Calculated properties

We ran DFT-LDA on SnSi3 (tin silicide) in Pmma (uniaxially strained by -1% along [001]) and found that its D(E) averaged from about 0.2 eV below to about 0.2 eV above E_F is 0.108 states/eV per atom.

When NiAs-type ScTe in P63/mmc is calculated with DFT-LDA, the D(E) averaged from about 0.2 eV below to about 0.2 eV above E_F is 0.783 states/eV per atom and the average electron speed at the Fermi level is 3.152 10⁵ m/s.

We ran PBEsol+SOC on intermetallic MgYPt4 in F-43m and found that its D(E) averaged from about 0.2 eV below to about 0.2 eV above E_F is 0.542 states/eV per atom.

We ran OFR2 on InB3P4 in Cm and found that its D(E) averaged from about 0.2 eV below to about 0.2 eV above E_F is 0.043 states/eV per atom.

We ran LAK on intermetallic TiRhAl2 in P-6m2 (keeping the TiAgAl2 lattice) and found that its D(E) averaged from about 0.2 eV below to about 0.2 eV above E_F is 0.817 states/eV per atom and its average electron speed at the Fermi level is 3.027 10⁵ m/s.

When intermetallic Sr2AgMg in P4/mmm (keeping the Sr2AgZn lattice) is calculated with GGA-PBEsol, the D(E) averaged from about 0.2 eV below to about 0.2 eV above E_F is 0.908 states/eV per atom, the isotropically averaged Drude plasma energy is 5.022 eV, the unscreened plasma energy in the basal plane is 5.073 eV, the intraband plasma frequency ω_p (E ∥ c) is 4.919 eV, the directionally averaged resistivity–mean free path product is 11.51 10⁻¹⁶ Ω m² and the resistivity–mean free path product in the basal plane is 11.30 10⁻¹⁶ Ω m².

When intermetallic ScRhPdCd in F-43m is calculated with GGA-PBEsol, the D(E) averaged from about 0.2 eV below to about 0.2 eV above E_F is 0.548 states/eV per atom and the average electron speed at the Fermi level is 3.823 10⁵ m/s.

When intermetallic Zr2Au in I4/mcm is calculated with mTASK, the D(E) averaged from about 0.2 eV below to about 0.2 eV above E_F is 1.066 states/eV per atom.